Computed values

Crystal & Space group & System & Theory & Remark & Result \\
\hline
Nb2Sr6O11 & P1 & - & HSE06 & - & calculated smallest direct gap 5.19 eV; calculated fundamental gap including spin–orbit effects 5.12 eV; density 5.05 g/cc; formation energy with respect to competing phases 0 meV per atom \\
NbI2Cl2 & Immm & - & AMSET without the carriers' screening of phonons (r2SCAN's bands fitted to HSE06's, with spin-orbit coupling) & - & p-type carrier mobility at 900 K computed with AMSET 0.0 cm²/Vs; p-type PF_max (AMSET, 900 K) 2.5 μW/(cm K²); p-type Seebeck coefficient S (10¹⁹ cm⁻³, 900 K, AMSET) 622 uV/K; ZT_max (p-type, T = 900 K, κph assumed) 0.21; second-best-axis μp at 900 K computed with AMSET 0.0 cm²/Vs; polar optical phonon scattering rate of holes in the pure crystal at 900 K 720.9 per ps \\
LiBO2 & I-42d & - & BSE on r2SCAN & - & linear dichroism at the B 1s absorption edge 11.46 Mb \\
Sr2Ge3O8 & C2/m & - & an optimally tuned hybrid (PBE-based) & - & tuned short-range exact-exchange admixture 27.7 %; position variance ⟨r²⟩ − ⟨r⟩² of the tuning Wannier function 0.96 Å² \\
Ti3RhC2 & P63/mmc & - & phonons alone in r2SCAN, at 300 K & - & electron λ_mfp (300 K, r2SCAN, any SOC correction applied) 10.1 nm; intrinsic (phonon-limited) resistivity ρe-ph at T = 300 K (r²SCAN plus SOC correction, if any) 17.34 micro-ohm cm \\
CuPt-ordered Ga0.5Al0.5As & - & - & r2SCAN's bands fitted to HSE06's (with spin-orbit coupling) & - & band gap used in the calculation (HSE06 with spin-orbit coupling) 1.81 eV \\
In4YLi3 & Im-3m & - & r2SCAN+rVV10 & - & net magnetic moment μ 0.00 μB per atom \\
ordered Mg0.75Cd0.25S & Pmn21 & - & HSE06 & - & calculated smallest direct gap 3.88 eV; calculated fundamental gap including spin–orbit effects 3.86 eV \\
Mg2CdZn2S5 & I-4m2 & - & r2SCAN with the gap of HSE06, with independent particles & - & optical constant k of the film at 633 nm 0.00; thin-film refractive index (n) at λ = 633 nm 2.22 \\
Fe3P4O14 & P21/c & - & r2SCAN+U & - & density 3.48 g/cc; formation energy with respect to competing phases 22 meV per atom \\
Ti4Cs2O9 & C2/m & - & r2SCAN & - & G-modulus 29 GPa; tensile modulus 77 GPa \\
MoW6 & R-3 & (21-31)-oriented surface & r2SCAN & - & γ_surf 3.48 J/m^2 \\
ZnSrAsF & P4/nmm & - & r2SCAN+rVV10 & - & density 5.44 g/cc; formation energy with respect to competing phases -25 meV per atom; atomization energy per atom 4.03 eV atom⁻¹ \\
K3ScB2O6 & P-3m1 & - & r2SCAN0 & - & low-frequency dielectric constant 7.3 \\
NaNbO3 & R-3c & (02-21) surface & r2SCAN & - & γ_surf 1.01 J/m^2 \\
Zn4Zr5 & P63/mcm & - & r2SCAN, for the best-conducting or the mean polarisation & above a zero of ε1 at 0.30 eV that is too damped to count & lowest plasmon energy ħω_p (highest-conductivity or averaged polarization) 15.62 eV \\